Q: What does DFT (r2SCAN) give for monoclinic Ag$_{2}$Ti$_{4}$O$_{9}$ (space group C2/m)?
A: The static dielectric constant is 19.3.

Task: estimate the r²SCAN+U and HSE06 result for tetragonal Mn$_{3}$O$_{2}$F$_{4}$ (space group P4$_{2}$/mnm).
Answer: static dielectric constant 8.1

Task: estimate the DFT (r2SCAN) result for barium hexafluorostannate (space group No. 225) (remark: has imaginary modes).
Answer: static dielectric constant 4.5

Q: What does DFT (PBEsol) give for Gd2Si2O7 (space group Pnma)?
A: The static dielectric constant is 11.1.

Q: What does r²SCAN and HSE06 give for cubic Ba$_{2}$MgIrO$_{6}$ (space group Fm$\bar{3}$m)?
A: The static dielectric constant is 17.9.

Q: What does DFT (r2SCAN) give for triclinic NaMg$_{2}$V$_{3}$O$_{10}$ (space group P$\bar{1}$)?
A: The static dielectric constant is 8.5.

Task: estimate the r²SCAN+rVV10 and HSE06 result for AuSb2F12 (space group P-1).
Answer: static dielectric constant 4.7

Q: What does DFT (r2SCAN) give for monoclinic CaIn$_{2}$F$_{8}$ (space group C2/m)?
A: The static dielectric constant is 7.4.

Q: What does r²SCAN and HSE06 give for Gd3(BO3)2F3 (space group C2/c)?
A: The static dielectric constant is 12.8.

Q: What does DFT (r2SCAN) give for monoclinic SnSi$_{2}$O$_{6}$ (space group C2/c)?
A: The static dielectric constant is 6.7.

Q: What does r²SCAN+U and PBEsol+U give for rhombohedral In$_{3}$VO$_{6}$ (space group R$\bar{3}$)?
A: The static dielectric constant is 12.4.

Task: estimate the DFT (r2SCAN) result for tetragonal SrMgSi$_{2}$P$_{4}$ (space group I$\bar{4}$).
Answer: static dielectric constant 14.9

Q: What does r²SCAN and PBEsol+U give for wurtz-stannite Cu$_{2}$MnSiS$_{4}$?
A: The static dielectric constant is 9.4.

Q: What does r²SCAN and r²SCAN+rVV10 give for trigonal BeSe (space group P$\bar{3}$m1)?
A: The static dielectric constant is 6.4.

Q: What does DFT (r2SCAN) give for CsGa(SeO3)2 (space group C2/m)?
A: The static dielectric constant is 9.2.

Task: estimate the r²SCAN and HSE06 result for triclinic AgPtF$_{6}$ (space group P$\bar{1}$).
Answer: static dielectric constant 6.5